Calculated properties

rock-salt barium oxide, +1.6% uniaxial deformation along [001] | DSH | calculated bandgap energy 4.59 eV; vs measured: unstrained BaO (Fm-3m): band gap = 4.2 eV (single crystal)
tetragonal MoNi3Zn2 (space group P4/mmm) | DFT-r2SCAN | calculated bandgap energy 0.00 eV
InAuNiSn (space group P3m1) | SCAN+rVV10 | calculated bandgap energy 0.00 eV
Sc3ZnGa3Ge2 (space group P-62m) | DFT-r2SCAN | calculated bandgap energy 0.00 eV
Mo2PtPd3 (space group Pmm2) | HSE12s | calculated bandgap energy 0.00 eV
monoclinic Mg5NiO6 (space group C2/m) | evGW0@r2SCAN | calculated bandgap energy 6.21 eV
orthorhombic CaLaPdAu (space group Amm2), using the CaLaPdCu cell parameters | DFT-HSE06 | calculated bandgap energy 0.00 eV
orthorhombic Ag3Sb (space group Pmmn) | HSE12 | calculated bandgap energy 0.00 eV; vs measured: Ag3Sb (phase not stated): band gap = 0 eV (metallic, no gap)
Te2O2SeS (space group Pm) | HSE12 | calculated bandgap energy 2.37 eV
AuF2 (space group Cmce), -1% uniaxial strain along [001] | HSE06+D3(BJ) | calculated bandgap energy 0.00 eV
monoclinic indium(III) oxide (space group C2/m), -3% uniaxial deformation along [100] | DFT-r2SCAN | calculated bandgap energy 1.30 eV; vs measured: unstrained In2O3 (cubic, Ia-3): band gap = 2.8 eV (direct)
trigonal YScCu2O4 (space group P-3m1) | HISS+SOC | calculated bandgap energy 4.35 eV